When tetragonal PdMg3La4 (space group P4/mmm) is calculated with r2SCAN, the density is 5.15 g/cm³.
We ran r2SCAN on monoclinic WMg2N3 (space group C2/c) and found that its density is 6.44 g/cm³.
We ran r2SCAN+rVV10 on IrTe5 (space group C2/m) and found that its density is 8.15 g/cm³.
When Fe3V5O16 (space group P2) is calculated with r2SCAN+U, the density is 4.74 g/cm³.
We ran r2SCAN+rVV10 on tetragonal InNaTe2 (space group I4/mcm) (remark: elastically unstable) and found that its density is 5.29 g/cm³.
We ran r2SCAN on rhombohedral ordered BaHf0.5Ti0.5S3 (space group R-3m) and found that its density is 4.77 g/cm³.
We ran r2SCAN on monoclinic Ca2Sb2O2Se3 (space group C2/m) (remark: elastically unstable) and found that its density is 4.96 g/cm³.
We ran r2SCAN on Ba2RhPt4Sb3 (space group P-4m2) and found that its density is 10.8 g/cm³.
When Mg30ZnFeO32 (space group P4/mmm) is calculated with r2SCAN+U, the density is 3.79 g/cm³.
We ran r2SCAN on monoclinic Ti3RhSr4O12 (space group C2/m) and found that its density is 5.49 g/cm³.
We ran r2SCAN on hexagonal CoMnSi and found that its density is 6.77 g/cm³.
When monoclinic Ti4BBi (space group P2_1/m) is calculated with r2SCAN, the density is 6.93 g/cm³.
We ran r2SCAN on monoclinic AgP3O8 (space group C2/m) and found that its density is 3.83 g/cm³.
We ran r2SCAN on cubic scandium carbonate (Sc2(CO3)3) (space group I2_13) and found that its density is 2.63 g/cm³.
When orthorhombic C9H14Cl3HgN (space group Ama2) is calculated with r2SCAN+rVV10, the density is 2.30 g/cm³.
When hexagonal AlAu3La (space group P6_3/mmc) is calculated with r2SCAN (remark: elastically unstable), the density is 11.7 g/cm³.